First-principles data

Calculations on LiCaYPd2 (space group Pnma) with phonons alone in r²SCAN, at 300 K yield a mean free path of electrons at 300 K in r2SCAN of 7.7 nm.
Calculations on Pd$_{5}$InAs (space group P4/mmm) with phonons alone in r²SCAN, at 300 K yield a mean free path of electrons at 300 K in r2SCAN of 28.9 nm.
With phonons alone in r²SCAN, at 300 K, we obtain for SrGaSn (space group P3m1) a mean free path of electrons at 300 K in r2SCAN of 3.4 nm.
Calculations on Ti$_{4}$GeB$_{4}$N (space group P$\bar{6}$m2) with phonons alone in r²SCAN, at 300 K yield a mean free path of electrons at 300 K in r2SCAN of 4.3 nm.
With phonons alone in r²SCAN, at 300 K, we obtain for Zr$_{2}$BeBN (space group R$\bar{3}$m) a mean free path of electrons at 300 K in r2SCAN of 21.4 nm.
Calculations on Ti$_{5}$VC$_{4}$ (space group C2/m) with phonons alone in r²SCAN, at 300 K yield a mean free path of electrons at 300 K in r2SCAN of 3.1 nm.
With phonons alone in r²SCAN, at 300 K, we obtain for Nd2ReC2 (space group Pnma) a mean free path of electrons at 300 K in r2SCAN of 5.2 nm.
Calculations on Pm2BiI2 (space group R-3m) with phonons alone in r²SCAN, at 300 K yield a mean free path of electrons at 300 K in r2SCAN of 7.3 nm.
Calculations on Ge$_{3}$Te$_{4}$ (space group R$\bar{3}$m) with phonons alone in r²SCAN, at 300 K yield a mean free path of electrons at 300 K in r2SCAN of 3.2 nm.
With phonons alone in r²SCAN, at 300 K, we obtain for NaCl-type DyBi a mean free path of electrons at 300 K in r2SCAN of 31.1 nm.
With phonons alone in r²SCAN, at 300 K, we obtain for ScZrNb$_{4}$Cu$_{3}$ (space group P4/nmm) a mean free path of electrons at 300 K in r2SCAN of 2.2 nm.
With phonons alone in r²SCAN, at 300 K, we obtain for Ni3Be5 (space group Im-3m) a mean free path of electrons at 300 K in r2SCAN of 9.1 nm.
With phonons alone in r²SCAN, at 300 K, we obtain for ScHfB$_{4}$ (space group C2/m) a mean free path of electrons at 300 K in r2SCAN of 17.4 nm.
With phonons alone in r²SCAN, at 300 K, we obtain for CoNi$_{3}$Be$_{5}$ (space group I4mm) a mean free path of electrons at 300 K in r2SCAN of 17.9 nm.
Calculations on CsCl-type MgRh with phonons alone in r²SCAN, at 300 K yield a mean free path of electrons at 300 K in r2SCAN of 18.1 nm.
Calculations on Mg$_{4}$Zr$_{3}$N$_{7}$ (space group R3) with phonons alone in r²SCAN, at 300 K yield a mean free path of electrons at 300 K in r2SCAN of 5.8 nm.
With phonons alone in r²SCAN, at 300 K, we obtain for FeN$_{4}$ (space group P$\bar{1}$) a mean free path of electrons at 300 K in r2SCAN of 14.1 nm.
Calculations on intermetallic PrAg2Al3 (space group P6/mmm) with phonons alone in r²SCAN, at 300 K yield a mean free path of electrons at 300 K in r2SCAN of 12.3 nm.
With phonons alone in r²SCAN, at 300 K, we obtain for Li$_{2}$CaO (space group P4/nmm) a mean free path of electrons at 300 K in r2SCAN of 9.9 nm.
With phonons alone in r²SCAN, at 300 K, we obtain for DyLuIrAu (space group F$\bar{4}$3m) a mean free path of electrons at 300 K in r2SCAN of 9.3 nm.
With phonons alone in r²SCAN, at 300 K, we obtain for fluorite-type PtAl$_{2}$ (space group Fm$\bar{3}$m) a mean free path of electrons at 300 K in r2SCAN of 13.2 nm.
With phonons alone in r²SCAN, at 300 K, we obtain for B$_{4}$CN$_{2}$ (space group Imma) a mean free path of electrons at 300 K in r2SCAN of 36.2 nm.
Calculations on YCoC$_{2}$ (space group Amm2) with phonons alone in r²SCAN, at 300 K yield a mean free path of electrons at 300 K in r2SCAN of 5.4 nm.
Calculations on Ni3GaTe2 (space group P63/mmc) with phonons alone in r²SCAN, at 300 K yield a mean free path of electrons at 300 K in r2SCAN of 7.1 nm.